Calculated properties

* monoclinic HfO2 (P21/c), Te on O's site, on the O site with 3 Hf neighbours at a mean 2.08 Å, net spin 0 μB at charge +2 and 1 μB at charge +1: hybrid DFT (HSE06) (remark: it has rearranged away from the named sites; one charge is never the lowest (negative U); such values missed their lab check) FWHM at 0 K of the luminescence from electron capture by a centre of charge +2 0.52 eV